Formula, Case, Theory, Directional harmonic mean hole mass ⟨1/mh*⟩⁻¹ [m0], Strain energy [meV per atom], avg. in-plane stress (+ = tension) [GPa]
chalcopyrite CdSiAs₂, "-2.25% biaxial strain in (100), no Poisson relaxation", DFT-r2SCAN, 0.183, 12.72, -3.804